SrCa2Ag2Zn (C2/m) | DFT-PBEsol | theoretical VBM–CBM gap: 0.0 eV
Zn$_{3}$In$_{2}$O$_{6}$ (R3m), (0001) biaxial strain, ε = +3% | DFT-HSE06 | strain along the (0001) plane normal: -2.630 %
Cs$_{2}$KAu$_{3}$Br$_{6}$ (C2/m) | DFT-r2SCAN (remark: doubtful) | harmonic average of the effective mass of holes over crystal directions: 2.143 m_0
ordered Mg$_{0.25}$Zn$_{0.75}$O (R-3m) | DFT-r2SCAN | average lattice thermal conductivity at room temperature: 7.073 W/(m K) | phonon thermal conductivity κ$_{ph}$ in the plane normal to c at room temperature: 7.743 W/(m K) | κ$_{L}$,c(300 K): 5.734 W/(m K) | lattice thermal conductivity (κ$_{xx}$ + κ$_{yy}$ + κ$_{zz}$)/3 at room temperature with one isotope per element: 7.187 W/(m K)
Ba$_{5}$Sb$_{2}$P$_{2}$ (Cc) | MS-PBEl | harmonic average of the effective mass of holes over crystal directions: 0.699 m_0 | excess enthalpy over a mechanical mixture of Cmce Ba$_{5}$P$_{4}$ and Cmce Ba$_{5}$Sb$_{4}$: 30.79 meV/atom
Ba2AlTaO6 (Fm-3m) | DFT (LDA) | volume per atom: 12 A^3/atom
La$_{2}$ScSn$_{2}$ (Immm), using the La$_{2}$ScGe$_{2}$ cell parameters | DFT-HSE06 | density of states within about 0.2 eV of the Fermi energy: 0.619 states/eV per atom
LaNiZnGe (R3m) | WC | density of states within about 0.2 eV of the Fermi energy: 0.675 states/eV per atom | average v$_{F}$: 3.626 10⁵ m/s